| compound | symmetry | case | method | surface formation energy [J m⁻²] |
|---|---|---|---|---|
| BaTl₈(20-3) slab | I4/mmm | - | r2SCAN+rVV10 | 0.47 |
| Bi₁₆Mg₇ScO₄₈(111) slab | Fmmm | - | r2SCAN | 1.28 |
| NbReSi(110) slab | Ima2 | - | r2SCAN | 2.66 |
| AgInSnSe4 | I-4 | (101) surface | r2SCAN+rVV10 | 0.51 |
| Ti₆Sn₂N(02-21) slab | P-3m1 | - | r2SCAN | 1.71 |
| ZrTa₂C(100) slab | Cmmm | - | r2SCAN+rVV10 | 2.58 |
| PbLa2Te4 | I-42d | (211) surface | r2SCAN | 0.41 |
| Be2GeSiN4 | Pc | (010) surface | r2SCAN+rVV10 | 2.52 |